When gaseous WOCl4(OH2)⁻ (doublet, anion of: aquatetrachlorooxotungsten) is calculated with ωB97X-D3(BJ), the Hirshfeld N$_α$ − N$_β$ for the terminal O on the central W is -0.04, the minimum Cl atomic spin population (Hirshfeld) is 0.05, the highest Hirshfeld-partitioned spin population at a single Cl center is 0.06 and the Hirshfeld spin population on the aqua ligand is 0.0.